| formula | space group | functional | mean imaginary dielectric constant ε₂ due to interband transitions at wavelengths of 800 to 2500 nm |
|---|---|---|---|
| Pd₃Zn₄ | #71 | r2SCAN | 25 |
| TiVC₂ | #194 | r2SCAN | 22 |